First-principles data

Calculations on Pd$_\text{Si}$ in 4H-SiC (at a hexagonal (h) Si lattice site, total spin moment 2 μB in the 0 charge state and 3 μB in the -1 charge state) with DD-r²SCAN (remark: such values missed their lab check) yield an E$_{em}$ for electron capture at q = 0 (vertical, if radiative) of 1.60 eV, a vertical photoionisation energy for electron release from charge state -1 of 2.17 eV, a vertical emission energy for recombination of a valence band hole with the defect in charge state -1 of 1.34 eV and an optical ionization energy (vertical) for hole detrapping from charge 0 of 1.91 eV.
With HISS, we obtain for the (H$_\text{i}$ + Sr$_\text{Hf}$) complex in monoclinic HfO$_{2}$ (overall spin moment 1 μB when the defect charge is 0, 0 μB when it is -1) (remark: one charge is never the lowest (negative U); such values missed their lab check) an E$_{em}$ for electron capture at q = 0 (vertical, if radiative) of 3.43 eV.
With HISS, we obtain for Ta$_\text{Ge}$ in Ge (overall spin moment 1 μB when the defect charge is 0, 2 μB when it is -1) (remark: such values missed their lab check) an E$_{em}$ for electron capture at q = 0 (vertical, if radiative) of 0.55 eV, a vertical photoionisation energy for electron release from charge state -1 of 0.61 eV, a vertical emission energy for recombination of a valence band hole with the defect in charge state -1 of 0.45 eV and an optical ionization energy (vertical) for hole detrapping from charge 0 of 0.52 eV.
With HSE06, we obtain for Rh$_\text{i}$ in gallium nitride (GaN) (total spin moment of 1 μB in the 0 charge state and 0 μB in the -1 charge state, with a metastable structure in the 0 charge state) (remark: such energies were too low in their lab check) an E$_{em}$ for electron capture at q = 0 (vertical, if radiative) of 0.14 eV, a vertical photoionisation energy for electron release from charge state -1 of 1.26 eV, a vertical emission energy for recombination of a valence band hole with the defect in charge state -1 of 1.96 eV and an optical ionization energy (vertical) for hole detrapping from charge 0 of 3.07 eV.
Calculations on V$_\text{Si}$ in HfSiO$_{4}$ (space group I4$_{1}$/amd) (total spin moment of 1 μB in the -1 charge state and 2 μB in the -2 charge state, with a metastable structure in the -1 charge state) with HISS (remark: may be a broken-symmetry spin state; one charge is never the lowest (negative U); the spin is unsure; such values missed their lab check) yield an E$_{em}$ for electron capture at q = -1 (vertical, if radiative) of 3.55 eV, a vertical photoionisation energy for electron release from charge state -2 of 6.87 eV, a vertical emission energy for recombination of a valence band hole with the defect in charge state -2 of 1.34 eV and an optical ionization energy (vertical) for hole detrapping from charge -1 of 4.66 eV.
Calculations on Ca$_\text{Al}$ in aluminum nitride (AlN) (overall spin moment 2 μB when the defect charge is +1, 1 μB when it is 0) with r2SCAN (remark: such energies were too low in their lab check) yield an E$_{em}$ for electron capture at q = +1 (vertical, if radiative) of 4.46 eV and an optical ionization energy (vertical) for hole detrapping from charge +1 of 0.44 eV.
Calculations on interstitial N in wurtzite ZnO (space group P63mc) (net spin 1 μB at charge +2 and 2 μB at charge +1, in a metastable form at charge +2) with DD-r²SCAN (remark: one charge is never the lowest (negative U); such values missed their lab check) yield an E$_{em}$ for electron capture at q = +2 (vertical, if radiative) of 1.57 eV and an optical ionization energy (vertical) for hole detrapping from charge +2 of 1.78 eV.
Calculations on Pt$_\text{Hf}$ in hafnium zirconium oxide (HfZrO$_{4}$) (space group Pc) (overall spin moment 0 μB when the defect charge is 0, 1 μB when it is -1) with DD-r²SCAN (remark: the host also self-traps holes; such values missed their lab check) yield a vertical emission energy for recombination of a valence band hole with the defect in charge state -1 of 1.53 eV and an optical ionization energy (vertical) for hole detrapping from charge 0 of 5.03 eV.
Calculations on S$_\text{N}$ in β-Si$_{3}$N$_{4}$ (space group P6$_{3}$/m) (nitrogen site having 3 silicon neighbours, mean distance 1.74 Å, excess of spin-up over spin-down worth 1 μB at charge -2 and 0 μB at charge -3, charge -3 relaxed to a metastable form) with DD-r²SCAN (remark: it has rearranged away from the named sites; one charge is never the lowest (negative U); such values missed their lab check) yield an E$_{em}$ for electron capture at q = -2 (vertical, if radiative) of 0.64 eV, a vertical photoionisation energy for electron release from charge state -3 of 2.84 eV, a vertical emission energy for recombination of a valence band hole with the defect in charge state -3 of 4.11 eV and an optical ionization energy (vertical) for hole detrapping from charge -2 of 6.31 eV.
Calculations on Mn$_\text{Si}$ in zinc blende SiGe (ordered alloy, total magnetic moment 3 μB for q = 0 and 4 μB for q = -1) with DD-r²SCAN (remark: may be a broken-symmetry spin state; such values missed their lab check) yield an E$_{em}$ for electron capture at q = 0 (vertical, if radiative) of 0.62 eV, a vertical photoionisation energy for electron release from charge state -1 of 0.76 eV, a vertical emission energy for recombination of a valence band hole with the defect in charge state -1 of 0.34 eV and an optical ionization energy (vertical) for hole detrapping from charge 0 of 0.48 eV.
With HISS, we obtain for the (Se$_\text{Si}$ + As$_\text{Si}$) complex in Si (overall spin moment 0 μB when the defect charge is +1, 1 μB when it is 0) (remark: such values missed their lab check) an E$_{em}$ for electron capture at q = +1 (vertical, if radiative) of 0.09 eV, a vertical photoionisation energy for electron release from charge state 0 of 0.16 eV, a vertical emission energy for recombination of a valence band hole with the defect in charge state 0 of 1.26 eV and an optical ionization energy (vertical) for hole detrapping from charge +1 of 1.32 eV.
With HISS, we obtain for O$_\text{i}$ in corundum (Al$_{2}$O$_{3}$) (overall spin moment 1 μB when the defect charge is +1, 0 μB when it is 0) (remark: such values missed their lab check) an E$_{em}$ for electron capture at q = +1 (vertical, if radiative) of 5.81 eV and an optical ionization energy (vertical) for hole detrapping from charge +1 of 3.63 eV.